Computed values

Q: What does GGA-PBEsol give for the Σ41 (443)[1-10] symmetric tilt grain boundary in CsCl-type IrAl (remark: not checked against measurements; may depend on the cell's size)?
A: The W_sep (work of separation) is 3.94 J/m2.